r²SCAN gives orthorhombic TaNb12Bi3 (space group #47) a NN Nb–Nb separation of 2.54 Å, a distance between the nearest tantalum and niobium atoms of 2.91 Å and a distance between the nearest niobium and bismuth atoms of 2.99 Å.
r2SCAN+rVV10 predicts that monoclinic RbCeS2Cl (space group #11) has a distance between the nearest cerium and sulfur atoms of 2.66 Å, a distance between the nearest cerium and chlorine atoms of 2.67 Å and a distance between the nearest rubidium and chlorine atoms of 3.21 Å.
r²SCAN predicts that triclinic Sr2MgZn2Sn2(PO4)4 (space group #1) has a distance between the nearest phosphorus and oxygen atoms of 1.51 Å, a distance between the nearest magnesium and oxygen atoms of 1.92 Å, a distance between the nearest zinc and oxygen atoms of 1.99 Å, a distance between the nearest tin and oxygen atoms of 2.10 Å and a distance between the nearest strontium and oxygen atoms of 2.43 Å.
r²SCAN predicts that Hf4GaC2P (space group P-6m2) has a distance between the nearest hafnium and carbon atoms of 2.29 Å, a distance between the nearest hafnium and phosphorus atoms of 2.62 Å and a distance between the nearest hafnium and gallium atoms of 2.91 Å.
r2SCAN+rVV10 gives C8H16N2O6Zn (space group P21/c) a distance between the nearest hydrogen and oxygen atoms of 0.98 Å, a distance between the nearest hydrogen and carbon atoms of 1.09 Å, a distance between the nearest carbon and oxygen atoms of 1.25 Å, a distance between the nearest nitrogen and carbon atoms of 1.47 Å and a distance between the nearest zinc and oxygen atoms of 2.01 Å.
r²SCAN predicts that orthorhombic Ti3Nb2Mo3 (space group #71) has a distance between the nearest titanium and molybdenum atoms of 2.60 Å and a distance between the nearest niobium and molybdenum atoms of 2.62 Å.
r²SCAN predicts that rhombohedral Ca2Ni6AlSi (space group #148) has a distance between the nearest nickel and silicon atoms of 2.26 Å, a distance between the nearest nickel and aluminum atoms of 2.43 Å and a distance between the nearest calcium and nickel atoms of 2.91 Å.
r²SCAN gives tetragonal Y2Ir5InB2 (space group #127) a distance between the nearest iridium and boron atoms of 2.23 Å, a distance between the nearest yttrium and boron atoms of 2.78 Å and a distance between the nearest iridium and indium atoms of 2.80 Å.